According to r2SCAN meta-GGA, an O atom (bonded to 1 Ga and 2 Zn; 3.90 Å from the defect) at an O vacancy holding two H (charge +2; as one H on metal and a hydroxyl; the missing O was bonded to 4 In; nearest metals In at 2.3 Å, In at 2.3 Å, In at 2.3 Å, In at 2.6 Å and Ga at 3.6 Å) in low-density non-crystalline InGaZnO4 (mass density 5.53 g/cm³) (remark: not checked against measurements; a learned potential made the glass; without the cell's charged background, about 0.2 eV higher per unit of positive charge; with the core hole its sign may differ) has an O 1s binding energy shift in the initial-state approximation, relative to the O mean in the pristine film of -0.09 eV and an initial-state O 1s core-level shift (CLS) from the same atom's binding energy in the pristine structure of 0.07 eV.